Li₂Na₂ZrS₃Se (space group #1) by r²SCAN -> cell volume per atom 26.3 A^3/atom
Sn₂GeSi (space group #25), at 0.5 GPa by PET-OMat-S (machine-learned potential) -> cell volume per atom 28.5 A^3/atom